Simulation summary

V_O with NH added, near the amorphous HfO₂/amorphous In₂O₃ interface (0.0 Å into the amorphous HfO2 from interface 1) was studied in HISS (remark: one site in one model; the glass itself may hold the carrier; the passivant doesn't stay bonded at the defect; the defect moves or rebonds away from this site; its depth differs with its charge; the same calculation in HSE06 missed its lab check), where its thermodynamic charge-state transition energy (+5/0) measured from the valence band top of amorphous In₂O₃ equals 2.19 eV.